First-principles data

r²SCAN gives a Be interstitial defect in Ba2Y2O5 (barium yttrium oxide) (space group C2/m) a volume that one added Be atom takes up of 7.4 Å³ and a change of the cell's net moment with one Be atom added of 0.00 μB.
r²SCAN predicts that a Be interstitial defect in Fe3AlSi2 (iron aluminum silicide) (space group P4/mmm) has a volume that one added Be atom takes up of 19.9 Å³ and a change of the cell's net moment with one Be atom added of 4.15 μB.
r²SCAN predicts that a Be interstitial defect in Ti7SiN8 (space group Fm-3m) has a volume that one added Be atom takes up of 13.7 Å³ and a change of the cell's net moment with one Be atom added of 0.00 μB.
r²SCAN+rVV10 gives a Be interstitial defect in Hg2CdTe2S (space group Cmc21) (remark: with one Cd atom pushed out of its site) a volume that one added Be atom takes up of -11.7 Å³.
r²SCAN gives a Be interstitial defect in BaNiGe (barium nickel germanide) (space group Pnma) (remark: with one Ni atom pushed out of its site) a volume that one added Be atom takes up of 4.6 Å³.